Calculated properties

| formula | symmetry | method | absorption cross section per unit volume of a small sphere in water from 400 to 700 nm [μm²/μm³] | absorption cross section per unit volume of a small sphere in water from 700 to 1350 nm [μm²/μm³] |
|---|---|---|---|---|
| ScPd5 | P-62m, hexagonal | DFT (r2SCAN) | 15 | 4.9 |